Computed values

## wet-etch reaction in which HF in water breaks the Si-Si bond of silicon modeled as a Si(OH)₃-SiH₂OH cluster, extra explicit waters: 3, etchant: 1 M, mechanism: associative
ωB97M-V/SMD//B3LYP-D4 results
remark: this method missed its lab check
Gibbs energy of the reactant complex relative to the separated reactants (25 °C): 17.3 kJ/mol
Gibbs energy of the first transition state relative to the separated reactants (Si-F forms and H transfer, 25 °C): 51.5 kJ/mol
Gibbs energy of the first intermediate relative to the separated reactants (adduct, 25 °C): 32.0 kJ/mol
Gibbs energy of the second transition state relative to the separated reactants (Si-Si breaks, 25 °C): 78.8 kJ/mol
Gibbs energy of the second intermediate relative to the separated reactants (with the bond broken and a new group on the center, 25 °C): 41.8 kJ/mol
Gibbs energy of the third transition state relative to the separated reactants (2 H transfers, 25 °C): 55.2 kJ/mol

## Si–O bond cleavage in SiH(OH)₂–OSiH₃ (HSQ cluster model) by HF₂⁻ in aqueous solution, extra explicit waters: 3, etchant: 1 M, mechanism: associative
DLPNO-CCSD(T)/CBS//B3LYP-D4 plus ωB97M-V/SMD solvation results
remark: this method missed its lab check
Gibbs energy of the reactant complex relative to the separated reactants (25 °C): 17.7 kJ/mol
Gibbs energy of the first transition state relative to the separated reactants (Si-F forms, 25 °C): 42.0 kJ/mol
Gibbs energy of the intermediate relative to the separated reactants (adduct, 25 °C): 29.1 kJ/mol
Gibbs energy of the second transition state relative to the separated reactants (Si-O breaks and H transfer, 25 °C): 37.1 kJ/mol
Gibbs energy of the product complex relative to the separated reactants (25 °C): 11.6 kJ/mol